CoMg2 [P-3m1] / WC / N(E) within ~0.2 eV of E_F 0.749 states/eV per atom / spin polarization P close to the Fermi level -47.00 % / largest local spin magnetic moment μ_spin 1.317 Bohr magnetons
Nb3AlC2N2 [Cm] / GGA-PBE / N(E) within ~0.2 eV of E_F 0.386 states/eV per atom
InSbTe3 [R3m] / PBEsol+D3(BJ) (remark: doubtful) / N(E) within ~0.2 eV of E_F 0.166 states/eV per atom
NbAg7 [Im-3m] / GGA-PBEsol / N(E) within ~0.2 eV of E_F 1.653 states/eV per atom
SnSi2CGe2 [Imm2], biaxially strained by +2.4% in the (001) plane, cell otherwise fixed / GGA-PBEsol / N(E) within ~0.2 eV of E_F 0.223 states/eV per atom / average of the two in-plane principal stresses (tension taken as positive) 4.186 GPa
ordered Cd0.5Hg0.5S0.5Te0.5 [P4/mmm], with the lattice vectors of PbHgSTe / GGA-PBE (remark: doubtful) / N(E) within ~0.2 eV of E_F 0.254 states/eV per atom / mean magnitude of the group velocity on the Fermi surface 7.886 10⁵ m/s
LiRhPtBi [F-43m] / PW91 / N(E) within ~0.2 eV of E_F 0.872 states/eV per atom / mean magnitude of the group velocity on the Fermi surface 2.848 10⁵ m/s
Al3BN2As2 [Pmm2] / GGA-PBEsol / N(E) within ~0.2 eV of E_F 0.200 states/eV per atom
δ-tungsten mononitride / GGA-PBE / N(E) within ~0.2 eV of E_F 0.519 states/eV per atom / mean magnitude of the group velocity on the Fermi surface 6.978 10⁵ m/s / Hill shear modulus 165.3 GPa / Young's modulus (Voigt–Reuss–Hill average) 432.3 GPa / elastic constant C11 641.9 GPa / elastic constant C12 186.8 GPa [experiment: WN (phase not stated): Young's modulus = 390 GPa (single crystal)]
Ni2BiBr [P-6m2], P = 10 GPa / GGA-PBEsol / N(E) within ~0.2 eV of E_F 0.386 states/eV per atom / mean magnitude of the group velocity on the Fermi surface 5.163 10⁵ m/s
Ba3P [P63/mcm] / DFT-LDA / N(E) within ~0.2 eV of E_F 1.315 states/eV per atom
NaAu [Fd-3m], on the lattice of NaIn / GGA-PBEsol / N(E) within ~0.2 eV of E_F 0.345 states/eV per atom
Ir3Te5Se [Cm], (010) plane strained biaxially by -1.6% / LAK / N(E) within ~0.2 eV of E_F 0.182 states/eV per atom / strain energy 7.402 meV per atom / average of the two in-plane principal stresses (tension taken as positive) -3.077 GPa
SrFe2PbO6 [P4/mmm] / r2SCAN meta-GGA / N(E) within ~0.2 eV of E_F 0.150 states/eV per atom / spin polarization P close to the Fermi level 35.03 % / largest local spin magnetic moment μ_spin 3.368 Bohr magnetons
Cu2SnAg [P-6m2] / GGA-PBE / N(E) within ~0.2 eV of E_F 0.440 states/eV per atom / mean magnitude of the group velocity on the Fermi surface 8.696 10⁵ m/s / ħω_p (directional average) 7.821 eV / in-plane Drude plasma frequency 7.882 eV / intraband plasma frequency ω_p (E ∥ c) 7.696 eV / ρ_0λ averaged over transport directions 8.231 10⁻¹⁶ Ω m²
Ni2CuSn [F-43m] / GGA-PBEsol / N(E) within ~0.2 eV of E_F 0.546 states/eV per atom / mean magnitude of the group velocity on the Fermi surface 6.252 10⁵ m/s